First-principles data

Q: What does PBE0-D3(BJ)//ωB97X-D3(BJ) give for gaseous Sn(SMe)4 (name: tetrakis(methanethiolato)tin) (remark: not checked against measurements)?
A: The IP_vert is 8.42 eV, the adiabatic ionisation potential (AIP) is 7.95 eV, the adiabatic electron affinity (EA_a) is 1.18 eV and the anion vertical electron detachment energy (VEDE) is 2.26 eV.

Task: estimate the ωB97M-V//ωB97X-D3(BJ) result for gaseous CoF3 (name: cobalt trifluoride) (remark: not checked against measurements).
Answer: IP_vert 13.43 eV, electron affinity (vertical) 3.34 eV, adiabatic electron affinity (EA_a) 3.86 eV and anion vertical electron detachment energy (VEDE) 4.47 eV

Task: estimate the PBE0-D3(BJ)//ωB97X-D3(BJ) result for gaseous SbHMe (name: hydrido(methyl)antimony) (remark: not checked against measurements).
Answer: IP_vert 8.09 eV, adiabatic ionisation potential (AIP) 8.06 eV, electron affinity (vertical) 0.96 eV, adiabatic electron affinity (EA_a) 1.02 eV and anion vertical electron detachment energy (VEDE) 1.01 eV

Task: estimate the r2SCAN-D4//ωB97X-D3(BJ) result for gaseous BEtCl (name: chloro(ethyl)boron) (remark: not checked against measurements).
Answer: IP_vert 7.97 eV, electron affinity (vertical) -0.12 eV, adiabatic electron affinity (EA_a) 0.45 eV and anion vertical electron detachment energy (VEDE) 0.93 eV